ZrBr4 adsorbed on hydroxylated α-Al2O3(0001) with 15.3 × 10¹⁴ bridging OH per cm², not dissociated, surface concentration 0.73E14 cm-2
functional: r²SCAN+rVV10
deformation energy of the surface: 1.80 eV
adsorbate distortion energy: 3.23 eV
adsorbate-slab interaction energy, excluding deformation energies: -7.78 eV
nonlocal correlation contribution to the adsorption energy (dispersion): -0.67 eV
ΔZPVE upon adsorption: 0.02 eV
highest normal-mode wavenumber of the adsorbate in the harmonic approximation: 245 cm-1

gas-phase dissociation SiHMe(OEt)⁺ → SiMe(OEt)⁺ + H
functional: ωB97M-V//ωB97X-D3(BJ)
remark: not checked against measurements
reaction energy for dissociation at 0 K: 3.74 eV

Sc,Ta co-doped antipolar orthorhombic Pbca HfO2 with 6.25% Sc and 6.25% Ta on the cation sites, cell and ions relaxed to zero stress, single Hf28Sc2Ta2O64 SQS cell
functional: r²SCAN
remark: not checked against measurements
relative energy with respect to the ferroelectric Pca2_1 phase: -14.2 meV per formula unit

polar orthorhombic (Pca21) HfO2 with Ba on 3.12% of the cation sites and compensating vacancies on 1.56% of the O sites, (001) film, -3% biaxial strain, one Hf31BaO63 SQS
functional: r²SCAN+rVV10
average Born effective charge of Ba: 2.90 e
average Born effective charge of Hf: 5.19 e
average Born effective charge of O: -2.60 e

amorphous In-Zn oxide (In:Zn = 1:2), Zn atom (bonded to 4 O; 3.80 Å from the defect) at an O vacancy holding one H (charge +1; as H on metal; the missing O was bonded to 2 In and 2 Zn; nearest metals Zn at 1.9 Å, In at 2.1 Å, In at 2.3 Å, Zn at 2.9 Å and Zn at 3.5 Å)
functional: r²SCAN
remark: such values missed their lab check; a learned potential made the glass
electric quadrupole interaction constant C_Q(⁶⁷Zn): 19.0 MHz
asymmetry parameter of the nuclear quadrupole interaction: 0.43

monoclinic ZrO2 (P21/c), interstitial O next to interstitial O, charge +2, atom: O with 2 O at 1.46 to 1.50 Å and 2 Zr at 2.31 to 2.55 Å, part of the defect
functional: HSE06 ΔSCF on r²SCAN geometries
remark: such values missed their lab check
O 1s core-level binding energy shift relative to the average over O sites in the perfect crystal: 5.79 eV

zinc indium gallium oxide ZnInGaO4 (R3m, no. 160), Ti on the Zn site (Ti(Zn))
functional: HSE06 + a hydrogenic model with r²SCAN's band mass
remark: less sure for a partly filled d or f shell; the host's gap may be too narrow; this method missed its lab check
E(2+/+) - E_VBM: 2.93 eV
E_CBM - E(2+/+): 0.11 eV
E(+/0) - E_VBM: 3.01 eV
donor ionization energy (+/0): 0.03 eV

a-Al2O3-coated a-InGaZnO4, O vacancy with added 2 H (charge +4; 1.8 Å into the amorphous InGaZnO4 from the interface; nearest its centre are O at 1.1 Å, H at 1.3 Å and Ga at 1.3 Å) in a stack
functional: PBEsol on HSE06 geometries
remark: atoms' shifts narrowly missed their lab check; one small model of the interface; includes a wider rearrangement of the stack; atoms move off their sites; the passivant doesn't stay bonded at the defect; the defect has rebonded away from its first site
defect-induced initial-state ΔE_B(O 1s) for one atom at a distance of 1.1 Å from the defect center: 2.53 eV
defect-induced initial-state ΔE_B(Ga 2p) for one atom at a distance of 1.3 Å from the defect center: 1.63 eV
defect-induced initial-state ΔE_B(O 1s) for one atom at a distance of 1.8 Å from the defect center: 1.60 eV
defect-induced initial-state ΔE_B(O 1s) for one atom at a distance of 2.4 Å from the defect center: 1.07 eV
defect-induced initial-state ΔE_B(Ga 2p) for one atom at a distance of 2.6 Å from the defect center: 1.11 eV
defect-induced initial-state ΔE_B(O 1s) for one atom at a distance of 2.6 Å from the defect center: 2.54 eV

hydroxyl-covered β-Ga2O3(010) surface bearing 5.8 terminal and 5.8 bridging OH groups nm⁻², reaction O-GaEt2* + H2O → O-GaEt(OH)* + C2H6 (co-reactant's ligand exchange; following O-H* + GaEt3 → O-GaEt2* + C2H6; the grafted Ga is bonded to one O and one OH of the surface), 1.37 nm² surface cell
functional: transition-state theory on rev-vdW-DF2//r²SCAN+rVV10
remark: r2SCAN+rVV10 missed its lab check on barriers; a higher saddle may lie on the way; a lower path may exist; the barrier may be largely the molecule's release from another site
log10(k/s⁻¹) from the adsorbed state at 300 °C: 2.0
log10(k/s⁻¹) from the adsorbed state at 400 °C: 3.6

amorphous In-Zn-O with In:Zn = 2:1, In atom (neighbours O at 2.07, 2.13, 2.21 and 2.22 Å; nearest metal Zn at 3.24 Å; 2.04 Å from the defect) with the most spin in its sphere at an O vacancy (charge +1; the missing O was bonded to 4 In; nearest metals In at 2.0 Å, In at 2.3 Å, In at 2.4 Å, In at 2.8 Å and Zn at 3.7 Å)
functional: HSE06 on r²SCAN geometries
remark: a learned potential made the glass; the structure isn't a minimum in HSE06; it may ionize in a larger cell; this form is never the stable one in HSE06
integrated s spin density within the atom's PAW sphere: 0.148 electrons
atomic p spin population (PAW sphere): 0.093 electrons
d spin density integrated over the atom's PAW sphere: 0.003 electrons

gas-phase negative ion formation via e⁻ + PHBr2 → PBr2⁻ + H
functional: B2GP-PLYP-D3(BJ)//ωB97X-D3(BJ)
remark: not checked against measurements
minimum energy thermochemically required for the reaction at 0 K: 1.20 eV

β-Si3N4(0001) surface terminated with 6.0 NH2 and 6.0 NH per nm², band of the Mo-N stretch of N bonded to Mo and Si (mixed with the twist of NH2 bonded to two Si; one mode per cell) at the reacting site after the step N-H* + MoCl5 → N-MoCl4* + HCl, cell area 1.5 nm²
functional: r²SCAN+rVV10
remark: the product may have lower forms
mean length of the bonds involved in the stretch: 1.721 Å
Cartesian spring constant between the bonded atoms along the internuclear axis: 40.8 eV/Å²
relative contribution of the named vibration to the band: 34 %

gaseous TiCp2Cl2, name: dichlorobis(cyclopentadienyl)titanium
functional: binary-encounter-Bethe (BEB) theory on Hartree-Fock orbitals with an ωB97M-V threshold
remark: not checked against measurements; Hartree-Fock's electronic state may differ from DFT's
Maxwellian electron-impact ionization rate coefficient at T_e = 2 eV: 9.5e-16 m³/s
Maxwellian electron-impact ionization rate coefficient at T_e = 3 eV: 7e-15 m³/s
Maxwellian electron-impact ionization rate coefficient at T_e = 5 eV: 4.3e-14 m³/s
Maxwellian electron-impact ionization rate coefficient at T_e = 10 eV: 2.1e-13 m³/s

Cl on the clean (-111) surface of monoclinic HfO2, surface coverage 0.76 /nm²
functional: r²SCAN+rVV10
deformation energy of the surface: 2.11 eV
adsorbate-slab interaction energy, excluding deformation energies: -3.85 eV
nonlocal correlation contribution to the adsorption energy (dispersion): -0.21 eV
ΔZPVE upon adsorption: 0.03 eV
highest normal-mode wavenumber of the adsorbate in the harmonic approximation: 275 cm-1

interstitial N at the Σ7 (321)[-111] symmetric tilt grain boundary in CsCl-type NiAl, 1.09 solute atoms/nm²
functional: RPBE
remark: not checked against measurements
most-stable-site segregation energy, bulk NiAl same-site reference, negative when bound: -1.02 eV

4H-CSi, Pt on the Si site (Pt(Si)), at a hexagonal (h) Si lattice site, total spin moment 2 μB in the 0 charge state and 3 μB in the -1 charge state
functional: HISS + one-dimensional multiphonon theory with HSE06 coupling
remark: the spin is unsure; from an extrapolated curve; other routes probably dominate; such values missed their lab check badly, and real capture can be far faster
direct nonradiative multiphonon hole capture cross section at T = 300 K, initial charge state -1: 1.6e-23 cm²